DFT results

formula	space group	case	method	remark	net spin magnetic moment per cell [μB]	maximum spin magnetic moment on a single atom [μB]
C6Cs2N6OsZn	Fm-3m, no. 225	Rh dopant on an Os site, 1/4 substitution	r2SCAN	-	0.999	0.612
Al2As3B	I-4m2, no. 119	Si dopant on a B site, 1/5 substitution	DD-RSH-CAM	doubtful	0.250	0.023